Simulation summary

Formula, Space group, System, Functional, Remark, Formation energy (EF = Eg/2) [eV]
CaAl2Si2-type BaCd2As2, -, "cadmium-on-arsenic antisite defect, in the growth regime where the defect forms most readily", r2SCAN+rVV10 with HSE06 band edges, further charges may be stable, 2.14
Bi2 O9 W2, Pbcn, "native oxygen interstitial, in the growth regime where the defect forms most readily", r2SCAN with HSE06 band edges, further charges may be stable, 2.77